Q: What does transition-state theory on optB88-vdW//r2SCAN+rVV10 give for the reaction C-H* + RuO4 → C-(RuO4·H)* at a full inhibitor layer of butyltrihydroxysilane (bound by Si(nBu)(OH)3 → SiC4H11O3* + H*; 2.8 per nm²) on methylated amorphous SiO2 (a model of SiOCH), with 2.8 Si-CH3 and 1.4 OH per nm² (1.45 nm² cell, gas at 10 Pa) (remark: not checked against measurements; an unconfirmed saddle; one patch of a glass that a learned potential made; the slab may have a lower form; with estimated vibrations)?
A: The log10 of the forward rate constant from the adsorbed state (s⁻¹) at 250 °C is -2.5.

Task: estimate the transition-state theory on rev-vdW-DF2//r2SCAN+rVV10 result for the reaction [C2H5S]* + HfCp(NMe2)3 → NMe2* + [C2H5S]Hf(C5H5)(NMe2)2 (HfCp(NMe2)3 = (cyclopentadienyl)tris(dimethylamido)hafnium) at a full inhibitor layer of ethanethiol (bound by EtSH + OH* → C2H5S* + H2O; 3.3 per nm²) on a-HfO2 (6.7 OH/nm²) (1.19 nm² supercell, gas pressure 10 Pa) (remark: not checked against measurements; an unconfirmed saddle; one patch of a glass that a learned potential made; with estimated vibrations).
Answer: log10 of the forward rate constant from the adsorbed state (s⁻¹) at 250 °C -2.4

Task: estimate the transition-state theory on rev-vdW-DF2//r2SCAN+rVV10 result for the reaction HfCl4 → HfCl3* + Cl* at a full inhibitor layer of ethanol (bound by EtOH → C2H5O* + ½ H2; 5.7 per nm²) on bare (0001) face of ruthenium (1.57 nm² supercell, gas pressure 10 Pa) (remark: not checked against measurements; a higher saddle may lie on the way; from a constrained structure, not a true saddle; the inhibitors move aside, over an unknown barrier; the top may be a constrained point on the way into the layer; with estimated vibrations).
Answer: log10 of the forward rate constant from the adsorbed state (s⁻¹) at 250 °C 7.4

Task: estimate the transition-state theory on optB88-vdW//r2SCAN+rVV10 result for the reaction O-H* + Ru(EtCp)2 → O-Ru(EtCp)* + EtCpH (Ru(EtCp)2 = bis(ethylcyclopentadienyl)ruthenium) at a full inhibitor layer of aniline (bound by aniline + OH* → C6H6N* + H2O; 4.5 per nm²), less one molecule per cell, on a-Al2O3 (7.2 OH/nm²) (1.11 nm² supercell, gas pressure 10 Pa) (remark: not checked against measurements; a surface atom is drawn up, over an unknown barrier; crowded by its periodic images; from a constrained structure, not a true saddle; one patch of a glass that a learned potential made; the slab has a lower form; with estimated vibrations).
Answer: log10 of the forward rate constant from the adsorbed state (s⁻¹) at 250 °C -30.4

Task: estimate the transition-state theory on optB88-vdW//r2SCAN+rVV10 result for the reaction WCl5 → WCl4* + Cl* at a full inhibitor layer of bis(dimethylamino)dimethylsilane (bound by SiMe2(NMe2)2 → SiC4H12N* + C2H6N*; 1.3 per nm²), less one molecule per cell, on bare (110) face of tungsten (1.48 nm² supercell, gas pressure 10 Pa) (remark: not checked against measurements; from a constrained structure, not a true saddle; with estimated vibrations).
Answer: log10 of the forward rate constant from the adsorbed state (s⁻¹) at 400 °C 13.0 and log10 of the fraction of impinging molecules that react at 400 °C 0.0

Q: What does transition-state theory on rev-vdW-DF2//r2SCAN+rVV10 give for the reaction RuO4 → RuO4(H)* (in which the surface's Si-H bond parts, with what it took from the surface in brackets) on (0001) face of beta-Si3N4 carrying 6.0 silicon-hydrogen bonds and 6.0 NH groups per square nanometre (1.50 nm² supercell, gas pressure 10 Pa) (remark: this method missed its lab check on sticking probabilities; an electron probably moves on adsorption; the path was followed in a higher electronic state; with estimated vibrations)?
A: The log10 of the forward rate constant from the adsorbed state (s⁻¹) at 250 °C is 9.2.

Task: estimate the transition-state theory on HSE06-D3(BJ)//r2SCAN+rVV10 result for the reaction Zr(NMe2)4 → Zr(NMe2)3* + NMe2* (Zr(NMe2)4 = tetrakis(dimethylamido)zirconium) at a full inhibitor layer of (dimethylamino)trimethylsilane (bound by SiMe3(NMe2) + H* → SiC3H9* + C2H7N; 3.0 per nm²), less one molecule per cell, on hydroxylated m-ZrO2(-111) slab carrying 4.5 bridging OH per nm² (1.33 nm² supercell, gas pressure 10 Pa) (remark: not checked against measurements; from a constrained structure, not a true saddle; other bonds change too; with estimated vibrations).
Answer: log10 of the forward rate constant from the adsorbed state (s⁻¹) at 250 °C 2.7